First-principles data

We ran LAK on r2SCAN geometries on an In atom (bonded to 6 O; 3.98 Å from the defect) at an O vacancy with one H 3.5 Å away (charge -1; as H on metal; the missing O was bonded to 2 In and 1 Ga; the metals nearest to the vacant site are In at 1.7 Å, In at 1.8 Å, In at 2.1 Å, In at 3.0 Å and In at 3.6 Å) in amorphous mixed oxide of indium, gallium and zinc in the atomic proportions 4:1:1 (remark: such values missed their lab check, which had only other elements; a learned potential made the glass; it may ionize in a larger cell; metals trap two of the electrons, and in HSE06 such forms are almost never as stable as charge +1) and found that its C_Q (e²qQ/h) of ¹¹⁵In is 165 MHz.
We ran HSE06 hybrid DFT on a complex of a substitutional nitrogen impurity at the oxygen site and a substitutional scandium impurity at the hafnium site (NO–ScHf) in ordered Hf0.5Zr0.5O2 (Pc) (polar orthorhombic phase, Hf and Zr in alternate (001) planes, charge +3, spin 1/2, on the O site with 2 Hf and 1 Zr at a mean 2.11 Å, about C1 symmetry, nucleus: O with 2 Hf at 2.12 to 2.21 Å and 2 Zr at 2.14 to 2.30 Å, 2.53 Å from the atom with the most spin) and found that its smallest-magnitude principal value of the ¹⁷O hyperfine tensor is -2.23 MHz, its principal component of A(¹⁷O) with the second-largest magnitude is -2.33 MHz, its ¹⁷O A-tensor eigenvalue of largest magnitude is -12.0 MHz and its core spin-polarisation contribution to A_iso(¹⁷O) is 2.31 MHz.